Calculated properties

| formula | space group | system | theory | remark | result |
|---|---|---|---|---|---|
| TaC (tantalum carbide) | Fm-3m, cubic | self-supporting film (orientation (110), thickness 0.63 nm), 4 atomic layers | RPBE on rescaled r2SCAN geometries | not checked against measurements | per-atom excess energy E_exc vs. bulk (0 K) 0.670 eV per atom; excess energy normalized by the nominal surface area at 0 K 3.00 J/m2 |
| B interstitial in a-Ru72B28 | - | relaxed from the largest voids, mean over sites | PBEsol on r2SCAN geometries | not checked against measurements; a learned potential made the glass | heat of solution relative to bulk B -0.81 eV; insertion energy at the transition state of the easiest hop, with respect to bulk B 0.31 eV |
| ordered Hf0.5Zr0.5O2 | Pc, monoclinic | Y–W complex (Y_Hf–W_Hf), polar orthorhombic phase, Hf and Zr in alternate (001) planes, charge 0, spin 1/2, about C1 symmetry, nucleus: Hf with 7 O at 2.08 to 2.22 Å, 3.75 Å from the atom with the most spin | r2SCAN on HSE06 geometries | - | site spin magnetisation (Voronoi-cell integration) 0.002 electrons |
| alpha-quartz silica | - | Zr–B complex (Zr_Si–B_Si), charge 0, spin 1/2, about C1 symmetry, nucleus: B with 4 O at 1.40 to 1.49 Å, part of the defect, 1.48 Å from the atom with the most spin | HSE06 | in a test radical the isotropic part was over 25% off the all-electron value | ¹¹B Fermi contact term A_iso -21.5 MHz; A_dip(¹¹B) (A∥ = A_iso + 2A_dip) -2.82 MHz |
| bare (0001)-oriented Ru | - | band of the bend of CH bonded to two C and Ru (mixed with the skeletal bend at CH bonded to two C and Ru; the 5th highest in wavenumber of 7 such; one mode per cell) at the reacting site after the step aniline → NHPh* + H* (aniline dissociates at a bond to H), 1.0 nm² cell | r2SCAN+rVV10 | not checked against measurements; the product may have lower forms | absolute IR intensity A per cell (E-field perpendicular to the surface) 0.2 km/mol |
| N vacancy with added 2 H near the interface of pseudomorphic Al0.25Ga0.75N on GaN(0001) | - | 1.0 Å into the Al0.25Ga0.75N from interface 1, the Ga face, (0001), of GaN against Al0.25Ga0.75N | r²SCAN | one site in one model; not checked against measurements | E_bind (positive = bound) referenced to 2 H atoms in vacuum, EF = (E_VBM + E_CBM)/2 of GaN 4.32 eV; energy gained on binding 2 isolated hydrogen atoms, Fermi level at the CBM of GaN 4.32 eV |
| an O vacancy near the interface of amorphous Al2O3 on ZnO(11-20) | - | 3.1 Å into the amorphous Al2O3 from interface 1, at a site bonded to 4 Al, Fermi level at the VBM of ZnO, against O2 molecules | HISS | one site in one model; a lower structure may be missing; not checked against measurements | defect formation energy in charge state +2 -2.82 eV |
| V_O–H complex near the a-Al2O3/1L-MoS2 interface | - | 1.5 Å into the amorphous Al2O3 from interface 1 | HSE06+D3(BJ) | one site in one model | integrated spin density in charge state +1 0.00 Bohr magnetons; length of the shortest bond formed by the H atom, with Al, charge state +1 1.700 Å; Q(H) from IAO analysis, charge state +1 -0.29 e |